formula; space group; theory; result
LiSr3IrO6; #15; DFT (r2SCAN); "mean Li on-site force constant 34 N/m; mean Sr on-site force constant 125 N/m; mean Ir on-site force constant 686 N/m; mean O on-site force constant 166 N/m"
RbFe(SO4)2; #147; r2SCAN+U; "mean Rb on-site force constant 30 N/m; mean Fe on-site force constant 252 N/m; mean S on-site force constant 1211 N/m; mean O on-site force constant 364 N/m"
Mn(CO3)2; P21/c; r2SCAN+U; "mean Mn on-site force constant 456 N/m; mean C on-site force constant 836 N/m; mean O on-site force constant 416 N/m"
BaYCuFeO5; #99; r2SCAN+U; "mean Ba on-site force constant 100 N/m; mean Y on-site force constant 181 N/m; mean Cu on-site force constant 226 N/m; mean Fe on-site force constant 291 N/m; mean O on-site force constant 157 N/m"
Li3Y3HfS8; #166; DFT (r2SCAN); "mean Li on-site force constant 17 N/m; mean Y on-site force constant 147 N/m; mean Hf on-site force constant 179 N/m; mean S on-site force constant 110 N/m"
Mg6Sn2Ge; #71; DFT (r2SCAN); "mean Mg on-site force constant 63 N/m; mean Sn on-site force constant 106 N/m; mean Ge on-site force constant 93 N/m"
Ba2GaSnAs; P21/m; r2SCAN+rVV10; "mean Ba on-site force constant 57 N/m; mean Ga on-site force constant 99 N/m; mean Sn on-site force constant 70 N/m; mean As on-site force constant 100 N/m"
defect pyrochlore CsFe2F6; #62; r2SCAN+U; "mean Cs on-site force constant 24 N/m; mean Fe on-site force constant 264 N/m; mean F on-site force constant 108 N/m"
Ti3SnO8; #3; DFT (r2SCAN); "mean Ti on-site force constant 327 N/m; mean Sn on-site force constant 402 N/m; mean O on-site force constant 219 N/m"
NaFeMo2O8; C2/c; r2SCAN+U; "mean Na on-site force constant 37 N/m; mean Fe on-site force constant 231 N/m; mean Mo on-site force constant 956 N/m; mean O on-site force constant 260 N/m"
RbVP2S7; #5; r2SCAN+rVV10; "mean Rb on-site force constant 21 N/m; mean V on-site force constant 158 N/m; mean P on-site force constant 366 N/m; mean S on-site force constant 158 N/m"
Sr2Rh5B4; Fmmm; DFT (r2SCAN); "mean Sr on-site force constant 95 N/m; mean Rh on-site force constant 220 N/m; mean B on-site force constant 145 N/m"